We ran rev-vdW-DF2//r2SCAN+rVV10 on the etch step (*O)3Si(NH2) + HF(g) + NH3(g) → (*O)2SiF(NH2) + *OH + NH3(g) (HF breaking the Si-O back bond, with NH3 as the proton's relay) on α-cristobalite SiO2(101) with 4.9 NH2 per nm² (1.63 nm² cell) (remark: not checked against measurements; the surface is metastable, as it has a lower form) and found that its coadsorption energy E_coads of both reactant molecules (negative = bound) is -1.24 eV, its net energy change from isolated reactants to isolated products is 0.15 eV, its energy of reaction for the most favourable site examined, with reactants and products at infinite separation is -0.47 eV and its energy of the adsorbed products relative to the separated reactants is -0.23 eV.